Simulation summary

When isolated W(ads) on biaxially strained Ag(111) (ε = −1.5%, compressive) is calculated with r2SCAN+rVV10, the closest Ag separation at the diffusion saddle point (lowest-barrier hop) is 2.70 Å, the height above the topmost atom of the clean surface at the saddle point of the lowest-barrier hop is 2.13 Å, the Bader charge at the saddle point of the lowest-barrier hop is 0.24 e and the abs(μ_spin) on the adatom (Hirshfeld, easiest-hop saddle) is 4.38 μB.